DFT results

We ran r2SCAN meta-GGA on BaSrHf₂O₆ [Imm2, No. 44] and found that its theoretical widest gap near the Fermi level is 4.485 eV and its theoretical gap between filled and empty levels is 4.485 eV.

When ordered Cd₀.₅Zn₀.₅S(112̄0) surface [P3m1, No. 156] (7.9 Å thick layer) is calculated with HSE06+D3(BJ), the electron affinity is 3.48 eV.

When wolframite InTaO₄ is calculated with r²SCAN+D3(BJ), the mean electronic relative permittivity is 4.495 and the long-wavelength refractive index (mean over directions) is 2.120.

We ran TASK on BiSb3Se2Te4 [Pm] and found that its mean electron effective mass is 0.20 m_e.

We ran MACE-MPA-0 (machine-learned potential) on a two-dimensional (2D) nanosheet of Ta₃CrTe₃Se₅ and found that its formation energy is -0.57 eV/atom.

When neutral Zr_Ti (site 1 of 2) in ordered Zr₀.₂₅Ti₀.₇₅O₂ [Cmmm, No. 65] (24-atom simulation cell, with respect to the elemental phases) is calculated with DFT (PBEsol), the formation energy is -0.80 eV.

We ran DFT (PBE) on the (110) surface of Fe2CoAu [Pmmm] (6.5 Å film) (remark: doubtful) and found that its spin polarisation near the Fermi level is -62.12 %.

When AlNO₄(001) surface [P2₁, No. 4] (7.9 Å thick layer) is calculated with PBE+D3, the surface energy is -1.07 J/m2.